Cl-exchanged α-quartz SiO2(0001) (9.7 geminal silanols per nm², 6.3 OH→Cl exchanges per nm²), one impact of a neutral 25 eV Ar atom, incident along the normal, aimed at a point 0.1 Å from the highest Si atom, on a line that passes 1.97 Å from Cl 2.7 Å above the top and 1.32 Å from H 1.7 Å above the top, slab at 0 K, at the moment of the greatest force on the projectile; RPBE on r2SCAN geometries (remark: not checked against measurements; one trajectory, not a mean); potential energy (relative to the slab at rest and the projectile far away): 11.93 eV
gaseous Mg(tBu)Cl, name: (tert-butyl)chloromagnesium; G0W0@ωB97X-D3(BJ)//ωB97X-D3(BJ) (remark: not checked against measurements); binding energy of occupied level 2 (counted from the highest, with levels of like energy grouped): 11.3 eV; binding energy of occupied level 3 (counted from the highest, with levels of like energy grouped): 11.7 eV; binding energy of occupied level 4 (counted from the highest, with levels of like energy grouped): 12.4 eV; binding energy of occupied level 5 (counted from the highest, with levels of like energy grouped): 13.2 eV; binding energy of occupied level 6 (counted from the highest, with levels of like energy grouped): 13.6 eV; binding energy of occupied level 7 (counted from the highest, with levels of like energy grouped): 15.0 eV
wurtzite GaN, pair made of a gallium-site vacancy and boron incorporated on the gallium sublattice (V_Ga–B_Ga), charge 0, C1 symmetry, local vibrational mode: the 3rd highest of 6, in a phonon gap; HSE06 at r2SCAN's lattice (remark: its lab check passed, but had no case like this; the ground state's spin is unsure); harmonic wavenumber: 490 cm-1
reaction Ru(C6H6)(chd)* → Ru(chd)* + C6H6* on Ru(10-11), chd: 1,3-cyclohexadiene; harmonic transition-state theory on optB88-vdW//rev-vdW-DF2 (remark: the same calculation in rev-vdW-DF2 missed its lab check on barriers; an adsorbate's ring lies on the surface, and has nearly left its metal; the path may rise further; only an estimate, as no saddle converged; further bonds break past the saddle); log10 of the backward rate constant in s⁻¹ (300 °C, per site at unit coverages): -20.0
O-deficient t-HfO2 (P42/nmc) with 3.12% of O sites vacant and uncompensated, lattice-matched to the (111) plane of the polar phase at +2% biaxial strain, in its own lowest-energy orientation, Hf32O62 supercell; HSE06 on r2SCAN+rVV10 geometries (remark: the same calculation in r2SCAN+rVV10 missed its lab check; the tetragonal cell is distorted, and is tetragonal only on average); energy relative to the polar Pca21 film: 52.5 meV per formula unit
glassy In2O3, In atom (neighbours O at 2.08, 2.10, 2.14 and 2.30 Å; H at 1.88 Å; nearest metal In at 3.29 Å; 1.88 Å from the defect) at an O vacancy holding two H (charge +2; as one H on metal and a hydroxyl; the missing O was bonded to 3 In; nearest metals In at 2.2 Å, In at 2.3 Å, In at 2.4 Å, In at 3.2 Å and In at 3.2 Å); r²SCAN (remark: not checked against measurements; a learned potential made the glass; without the cell's charged background, about 0.2 eV higher per unit of positive charge; with the core hole its sign may differ); initial-state In 1s binding-energy shift (relative to its element's mean in the defect-free film): 0.52 eV; initial-state In 1s binding-energy shift (relative to the same atom without the defect): 0.65 eV
β-Si3N4(0001) surface with 6.0 NH2/nm² and 6.0 NH/nm², reaction Ga-N-H* + Ti(NMe2)4 → Ga-N-Ti(NMe2)3* + HNMe2 (next cycle's ligand exchange; following N-H* + GaMe3 → N-GaMe2* + CH4 and then N-GaMe2* + NH3 → N-GaMe(NH2)* + CH4 and then N-GaMe(NH2)* + NH3 → N-Ga(NH2)2* + CH4; the grafted Ga is bonded to one N and one NH2 of the surface), simulation box cross-sectional area: 1.50 nm2; transition-state theory on HSE06-D3(BJ)//r2SCAN+rVV10 (remark: r2SCAN+rVV10 missed its lab check on barriers); log10 of the rate constant of crossing the barrier in s⁻¹ (from the adsorbed state, 100 °C): 3.1; log10 of the rate constant of crossing the barrier in s⁻¹ (from the adsorbed state, 200 °C): 5.1; log10 of the rate constant of crossing the barrier in s⁻¹ (from the adsorbed state, 300 °C): 6.5; log10 of the rate constant of crossing the barrier in s⁻¹ (from the adsorbed state, 400 °C): 7.5
gas-phase ion-pair formation e⁻ + Te(OH)(OtBu) → Te(OH)⁻ + OtBu⁺ (rearranged) + e⁻; B2GP-PLYP-D3(BJ)//ωB97X-D3(BJ) (remark: not checked against measurements); thermochemical threshold energy at 0 K: 6.58 eV
Ge(100)-(2×1) slab, one SH plus one H per dimer, every SH on the same row side, etch step (*Ge)2(*GeH)Ge(SH) + HBr(g) → (*Ge)2GeBr(SH) + *GeH2 (HBr breaking the Ge-Ge dimer bond), site atom Ge initially bonded to S (2.26 Å) and three Ge (2.45, 2.46, 2.50 Å), 1.28 nm² supercell; HSE06-D3(BJ)//r2SCAN+rVV10 (remark: not checked against measurements); adsorption energy before reaction (negative if bound): -0.40 eV; reaction energy (from the separated reactants to the product): -0.12 eV; reaction energy (from the separated reactants to the product, at the best site found): -0.60 eV
α-Al2O3 [R-3c], Mo on Al's site, charge +1, spin 1, about C1 symmetry, nucleus: Al with 6 O at 1.85 to 1.97 Å, 3.28 Å from the atom with the most spin; DD-PBE0 on HSE06 geometries (remark: the isotropic part lacks core polarization); isotropic ²⁷Al hyperfine coupling a: 9.15 MHz; axial ²⁷Al hyperfine coupling b (A∥ = a + 2b): 0.96 MHz
GaN/SiO2 heterostructure formed on the polar surfaces of GaN, Ga atom (bonded to 3 N at 1.86 Å; 2.4 Å from the defect's centre; 3.2 Å into the GaN from the interface at the Ga face (0001) of GaN) at an N vacancy (charge +3; 3.9 Å into the GaN from the interface at the Ga face (0001) of GaN) in a stack; HSE06 ΔSCF (remark: atoms' shifts narrowly missed their lab check; one small model of the interface; an unsure alignment); core-level Ga 2p binding-energy shift (relative to the mean line inside the GaN without the defect): 1.97 eV
single H substituting for one O in amorphous In–Ge oxide of composition In:Ge = 5:1, per-site values, averaged; r2SCAN + transition-state theory (remark: a learned potential made the glass; not checked against measurements; in r2SCAN it would probably ionise first at some sites); log10 of the lowest-barrier hop's rate per second (charge +1, H moves among the metals, at 100 °C): -7.1; log10 of the lowest-barrier hop's rate per second (charge +1, H moves among the metals, at 250 °C): -1.5; log10 of the lowest-barrier hop's rate per second (charge +1, H moves among the metals, at 400 °C): 1.7
4H-CSi, pair made of a carbon-site vacancy and vanadium incorporated on the silicon sublattice, hexagonal (h) C site and quasicubic (k) Si site, spin moment 1 μB (q = +2) and 2 μB (q = +1), metastable at q = +1; DD-r2SCAN (remark: such values missed their lab check); vertical emission energy if radiative (electron capture at charge +2): 2.62 eV; vertical photoionization energy (electron release from charge +1): 3.39 eV; vertical emission energy if radiative (hole capture at charge +1): 0.11 eV; vertical photoionization energy (hole release from charge +2): 0.88 eV
gaseous WS2, name: tungsten disulfide; G0W0@ωB97X-D3(BJ)//ωB97X-D3(BJ) (remark: not checked against measurements; a ground state's spin is unsure); binding energy of occupied level 7 (counted from the highest, with levels of like energy grouped): 11.0 eV; binding energy of occupied level 8 (counted from the highest, with levels of like energy grouped): 11.0 eV; binding energy of occupied level 9 (counted from the highest, with levels of like energy grouped): 11.6 eV; binding energy of occupied level 10 (counted from the highest, with levels of like energy grouped): 12.0 eV; binding energy of occupied level 11 (counted from the highest, with levels of like energy grouped): 20.5 eV; binding energy of occupied level 12 (counted from the highest, with levels of like energy grouped): 20.8 eV
an In vacancy near the interface of Al2O3 on In0.5Ga0.5As(110), 2.6 Å into the In0.5Ga0.5As from interface 2, the lower (110) face of In0.5Ga0.5As against Al2O3, at a site bonded to 4 As; HSE06 (remark: one site in one model; the defect moves or rebonds away from this site); net spin moment (charge state +1): 0.00 μB; shortest distance across the vacancy, As-As (charge state +1): 2.47 Å
uncoated TiC(100) substrate, ordered monolayer of the thiol C18H38S (R-SH → RS* + ½ H2, R = octadecyl), areal density 5.36 nm⁻², 1-molecule supercell; BEEF-vdW on rev-vdW-DF2 geometries (remark: this kind of calculation missed its lab check; such changes were mostly too negative); change in work function on coating: -2.01 eV
Si-terminated HfSi(210) (lattice constants b < c < a) with adsorbed SiBr2; detailed balance with unit sticking on RPBE//rev-vdW-DF2 (remark: the same calculation in rev-vdW-DF2 missed its lab check on binding energies; some starts fell apart, so it may be short-lived); log10 of the desorption rate constant in s⁻¹ (200 °C): -2.0; log10 of the desorption rate constant in s⁻¹ (300 °C): 1.2; log10 of the desorption rate constant in s⁻¹ (400 °C): 3.5
interstitial nitrogen impurity just beneath the (111) face of copper, 5 N adatoms per cell (9.9 nm⁻²), the most weakly bound one moved to its preferred subsurface site no deeper than 2.15 Å while the rest remain adsorbed; rev-vdW-DF2 (remark: this method missed its lab check on pure metals; the layer reconstructs the surface, and other reconstructions may be lower; metastable, as a structure with a displaced host atom lies over 1 eV lower; reference state: metastable, as a structure with two adatoms bonded lies lower); energy relative to N on the surface: -0.87 eV
amorphous Ga-Zn oxide (Ga:Zn = 5:1), Ga atom (neighbours O at 1.84, 1.84 and 1.86 Å; H at 1.62 Å; nearest metal Ga at 3.05 Å; 1.62 Å from the defect) at an O vacancy with one H 2.2 Å away (charge -1; as H on metal; the missing O was bonded to 2 Ga and 1 Zn; the metals nearest to the vacant site are Ga at 1.6 Å, Ga at 1.7 Å, Zn at 2.4 Å, Ga at 3.0 Å and Ga at 3.1 Å); LAK on r2SCAN geometries (remark: such values missed their lab check; a learned potential made the glass; metals trap two of the electrons; the sign means little, as η is near 1); quadrupole coupling C_Q of ⁷¹Ga: -6.2 MHz; field-gradient asymmetry η: 0.91
Si0.5Ge0.5(100)-(2×1), with one H on each dimer atom, then modified (H replaced by F: 4.9 per nm²), recoil ejection of F from the surface, kick along the outward normal to the F atom, which has 1 F-Si bond to the surface and is outermost, 1.22 nm² cell at 0 K; r2SCAN molecular dynamics (remark: not checked against measurements); outward kinetic energy left to the F3Si once it has escaped (estimated after a recoil of 5.379 eV): 0.16 eV; outward kinetic energy left to the F3Si once it has escaped (estimated after a recoil of 6.317 eV): 0.47 eV; outward kinetic energy left to the F3Si once it has escaped (estimated after a recoil of 7.826 eV): 0.82 eV; outward kinetic energy left to the F3Si once it has escaped (estimated after a recoil of 8.71 eV): 0.99 eV; outward kinetic energy left to the F once it has escaped (estimated after a recoil of 9.694 eV): 0.47 eV
wurtzite-type GaN with lithium substituted on 2.08% and titanium on 4.17% of the cation sites, zero external stress, single Ga45Ti2LiN48 SQS cell, concerted ferroelectric switching via layered hexagonal geometry; LDA (remark: not checked against measurements); switching barrier: 412.0 meV per formula unit; energy of the reversed state relative to the start, with the dopants left in place: -0.7 meV per formula unit; spontaneous polarization (half the charge switched along c): 135.6 μC/cm²
interfacial diffusion of Ag at the Cu(111)/β-Si3N4(0001) coincidence interface, 9:1 coincidence cell, rotation angle 0°, Si3N4 strained by -0.3% and -0.3%; RPBE (remark: the same calculation in r2SCAN missed its lab check; an idealized interface); energy of the substitutional Ag above the most stable state of Ag there: 0.00 eV; energy of the pair of substitutional Ag and a vacancy on Cu sites above the most stable state of Ag there: 0.39 eV; energy of the Ag interstitial or interstitialcy above the most stable state of Ag there: 0.31 eV
amorphous In-Ga-O with In:Ga = 3:1, O atom (bonded to 4 In; 3.41 Å from the defect) at interstitial H (charge +1; as a hydroxyl; nearest metals In at 2.6 Å, Ga at 2.6 Å, Ga at 2.7 Å, In at 2.9 Å and In at 2.9 Å); HSE06 on r2SCAN geometries (remark: such values missed their lab check; a learned potential made the glass); quadrupole coupling C_Q of ¹⁷O: -2.01 MHz
amorphous In-Ga-Zn oxide (In:Ga:Zn = 3:1:1), Ga atom (bonded to 5 O; 3.27 Å from the defect) at interstitial H (charge -1; as H on metal; nearest metals Zn at 1.7 Å, In at 1.8 Å, Zn at 2.8 Å, Ga at 3.1 Å and In at 3.2 Å); HSE06 on r2SCAN geometries (remark: such values missed their lab check; a learned potential made the glass; usually not the lowest form at this charge); quadrupole coupling C_Q of ⁷¹Ga: 14.6 MHz